DFT results

Calculations on a nitrogen–hydrogen defect pair (N_O–H_i) in magnesia (space group Fm-3m, cubic) (charge 0, C3v symmetry) with HSE06 at r2SCAN's lattice yield a bond length r(H–N) in the defect centre of 1.009 Å and a H...O separation between the hydrogen of the defect and the closest acceptor it points towards of 2.223 Å. Calculations on monoclinic (P21/c) HfO2 with Sc on 6.25% of the cation sites, compensating vacancies on 1.56% of the O sites and uncompensated vacancies on 1.56% of the O sites (stress-free, one quasi-random Hf30Sc2O62 cell) with r2SCAN+rVV10 yield a Bader charge of Sc (average) of 2.11 e, a Bader charge of Hf (average) of 2.68 e and a Bader charge of O (average) of -1.36 e. With r²SCAN, we obtain for an O atom (bonded to 2 In, 1 Ga and 1 Zn; 3.90 Å from the defect) at an O vacancy (charge +2; the missing O was bonded to 3 In and 1 Zn; nearest metals In at 2.3 Å, In at 2.3 Å, Zn at 2.6 Å, In at 2.6 Å and In at 3.7 Å) in amorphous mixed oxide of indium, gallium and zinc in the atomic proportions 5:1:3 (remark: not checked against measurements; a learned potential made the glass; without the cell's charged background, about 0.2 eV higher per unit of positive charge; with the core hole its sign may differ) an initial-state O 1s core-level binding energy shift relative to the O average in the defect-free film of 0.33 eV and an initial-state chemical shift of the O 1s XPS binding energy from the same atom's defect-free value of 0.46 eV. Calculations on the reaction [C6H4N3]* + MoCl5 → Cl* + [C6H4N3]MoCl4 at a full inhibitor layer of benzotriazole (bound by benzotriazole + OH* → C6H4N3* + H2O; 2.1 per nm²) on amorphous SiO2 with 4.1 OH per nm² (1.45 nm² cell) with r2SCAN+rVV10 (remark: not checked against measurements; one patch of a glass that a learned potential made; the slab has a lower form) yield an overall energy change of reaction from isolated reactants to isolated products of 0.58 eV.